Calculated properties

Task: estimate the LDA result for Pca2₁ Hf0.5Zr0.5O2 with 12.5% Ho on cation sites, compensated by vacancies on 3.12% of O sites (stress-free, one quasi-random Hf14Zr14Ho4O62 cell) (remark: not checked against measurements).
Answer: bulk modulus K (VRH) 223 GPa and Hill-averaged shear modulus 90 GPa

Task: estimate the HSE06 result for Ge on Si's site next to interstitial K in alpha-quartz SiO2 [P3221] (charge 0, spin 1/2, about C1 symmetry, nucleus: O with 1 Si at 1.60 Å, 1 Ge at 1.86 Å and 1 K at 2.46 Å, 1.86 Å from the atom with the most spin) (remark: this charge is never the stable one).
Answer: smallest-magnitude principal value of the ¹⁷O hyperfine tensor -45.4 MHz, ¹⁷O A-tensor eigenvalue of intermediate magnitude -45.5 MHz, principal component of A(¹⁷O) with the largest absolute value -65.7 MHz and A_iso^core(¹⁷O) 4.39 MHz

Task: estimate the DLPNO-CCSD(T)/CBS//B3LYP-D4 plus ωB97M-V/SMD solvation result for the aqueous oxidation of the Si-Si bond of Si(OH)3-SiH2PH2 (a cluster model of phosphorus-doped silicon) by HO2⁻ (3 further explicit waters, etchant at 1 mol/L, multistep oxidation) (remark: this method missed its lab check).
Answer: maximum Gibbs energy rise from the reactants or any minimum to a later transition state at 25 °C 41.0 kJ/mol and log10 of the Eyring rate constant per bond (s⁻¹) at 25 °C and 1 M etchant 5.6

Q: What does r²SCAN+rVV10 give for a cell of 16 SrO formula units in the NaCl structure with 4 Be substituting for Sr (one quasi-random cell, stress-free) (remark: not checked against measurements)?
A: The formation energy from 0.75 SrO (rock salt) + 0.25 BeO (wurtzite) is 286.9 meV per formula unit.

Task: estimate the r2SCAN result for an O atom (neighbours Zn at 1.91 Å (which has 3 O), Zn at 1.97 Å (4 O), Zn at 2.02 Å (4 O), Zn at 2.03 Å (4 O); 2.91 Å from the defect) at an O vacancy holding one H (charge +1; as H on metal; the missing O was bonded to 1 In and 3 Zn; nearest metals Zn at 1.8 Å, Zn at 2.0 Å, In at 2.4 Å, Zn at 2.5 Å and Zn at 3.0 Å) in In-Zn-O in the amorphous phase (In:Zn at. ratio 1:3) (remark: not checked against measurements; a learned potential made the glass; without the cell's charged background, about 0.2 eV higher per unit of positive charge; with the core hole its sign may differ).
Answer: initial-state ΔBE(O 1s) vs. the O mean in the defect-free film 0.28 eV and ΔEB(O 1s, initial state) with respect to the same site in the defect-free cell 0.37 eV

Task: estimate the r2SCAN result for the (As(Ge)–As(Ge)) defect complex in rutile germanium dioxide (in its lowest form at each charge) (remark: the pair may not be bound; its two charges lie on unlike sites or axes; not checked against measurements).
Answer: (0/2+) defect level above the top of the valence band 2.19 eV, dε(+2/0)/dP, referenced to the VBM 31 meV/GPa and pressure dependence of the (+2/0) level depth below EC, d(EC − ET)/dP 21 meV/GPa

Q: What does HSE06 on r²SCAN geometries give for a Ga atom (neighbours O at 1.86, 1.88, 1.94 and 2.17 Å; H at 1.64 Å; nearest metal Ga at 3.00 Å; 1.64 Å from the defect) at an O vacancy holding one H (charge -1; as H on metal; the missing O was bonded to 1 In and 2 Ga; nearest metals In at 1.8 Å, Ga at 1.8 Å, Ga at 2.4 Å, Ga at 3.2 Å and Ga at 3.3 Å) in amorphous indium gallium zinc oxide with an atomic ratio of In:Ga:Zn = 1:4:1 (remark: such values missed their lab check; a learned potential made the glass; metals trap two of the electrons, and in HSE06 such forms are almost never as stable as charge +1)?
A: The ⁷¹Ga quadrupole coupling C_Q (eQV_zz/h) is -16.4 MHz and the quadrupole asymmetry parameter η is 0.78.

Q: What does rev-vdW-DF2 give for the reaction SiH3Cl* → SiH2Cl* + H* on Ni/Si-terminated NiSi(111) precovered with 1.9 (Cp) per nm² (1.54 nm² cell) (remark: this method missed its lab check on clean surfaces' barriers; the surface itself rearranges; it binds differently on the clean surface; the clean surface's cell may differ in width; the clean surface's value is doubtful)?
A: The ETS(covered) − ETS(clean), both relative to the gas phase is -0.07 eV.

Q: What does HSE06-D3(BJ)//r²SCAN+rVV10 give for the ligand transfer F* + BCl3 → Cl* + BFCl2, which hands Cl to a top Hf atom (originally bonded to 6 F) on a-HfOF2 (1.39 nm² cell) (remark: not checked against measurements; one site of one small amorphous model)?
A: The reactant adsorption energy before reaction (negative means binding) is -0.70 eV, the reaction energy at infinite separation of both reactants and products is -0.37 eV, the reaction energy from the separated reactants to the adsorbed products, before desorption is -0.73 eV and the desorption energy of the volatile product is 0.36 eV.

Q: What does r2SCAN give for a Ga atom (bonded to 4 O; to 5 O without the defect; 3.92 Å from the defect) at an O vacancy (charge +2; the missing O was bonded to 1 Ga and 2 Zn; nearest metals Zn at 1.9 Å, Ga at 2.2 Å, Zn at 2.6 Å, Ga at 3.2 Å and Ga at 3.9 Å) in Ga-Zn-O in the amorphous phase (Ga:Zn at. ratio 1:2) (remark: such values missed their lab check; a learned potential made the glass; includes a lasting rearrangement of the glass)?
A: The ⁷¹Ga quadrupole coupling C_Q (eQV_zz/h) is 22.7 MHz and the quadrupole asymmetry parameter η is 0.42.

Task: estimate the r²SCAN+rVV10 result for the band of the bend of CH bonded to two C and two Ta (mixed with the bend of CH bonded to two C and Ta; C-C stretch of CH bonded to two C and Ta; the 4th highest in wavenumber of 9 such; 2 modes per cell) at the reacting site after the step RuCp2 → Ru(C5H5)* + C5H5* on pristine Ta(110) slab (1.2 nm² cell) (remark: such values missed their lab check in r2SCAN+rVV10; the product may have lower forms).
Answer: ω_harm (intensity-weighted mean) 1017 cm-1

Task: estimate the PBEsol result for the band of the torsion of CH3 bonded to three Ru (one mode per cell) at the reacting site after the step OMe* → O* + CH3* (earlier: OMe is adsorbed alone) on bare Ru(0001) (1.0 nm² cell) (remark: not checked against measurements; the product may have lower forms).
Answer: out-of-plane IR intensity per cell 0.0 km/mol

Task: estimate the r2SCAN result for Ta substituting for W at the (211) twin boundary in C11b WSi2 (substituting on the most compressed W site, one solute atom per 0.85 nm²) (remark: not checked against measurements).
Answer: segregation energy from substitutional solution in the WSi2 bulk (negative when the solute is bound) 0.04 eV

Q: What does a mean-field microkinetic model on RPBE//rev-vdW-DF2 (worse than guessing on published processes) give for thermal ALD of CuAl2 on Al/Cu-terminated θ-CuAl2(101) from Cu(P(CH3)3)Cp, then AlCl3, then H2 (doses: 10 Pa for 2 s then 100 Pa for 10 s then 100 Pa for 10 s, with 5 s purges) (remark: this model missed its lab check; the precursor already loosens a ligand as it lands; the model has no sink for the precursor's carbon, so any that stays limits growth; saturation is unsure, as dense layers rebuild the surface; self-limited growth, off the film's composition, with solid C favoured)?
A: The net growth per cycle (GPC) of Al at 300 °C is 0.00 atoms/nm² and the net growth per cycle (GPC) of Cu at 300 °C is 0.39 atoms/nm².

Task: estimate the HSE06 on r²SCAN geometries result for an O atom (bonded to 2 In and 2 Zn; 2.47 Å from the defect) at interstitial H (charge -1; as H on metal; nearest metals In at 1.8 Å, Zn at 2.2 Å, Zn at 2.5 Å, In at 2.7 Å and In at 3.0 Å) in In-Zn-O in the amorphous phase (In:Zn at. ratio 2:1) (remark: such values missed their lab check; a learned potential made the glass; usually not the lowest form at this charge; includes a lasting rearrangement of the glass).
Answer: ¹⁷O quadrupole coupling constant (C_Q) -2.05 MHz

Q: What does HSE06 on r²SCAN+rVV10 geometries give for monoclinic P21/c Hf0.5Zr0.5O2 co-doped with Mg (6.25%) and Nb (12.5%) on the cation sublattice (stress-free, one quasi-random Hf13Zr13Nb4Mg2O64 cell) (remark: not checked against measurements)?
A: The calculated energy gap (counting any defect levels) is 4.6 eV.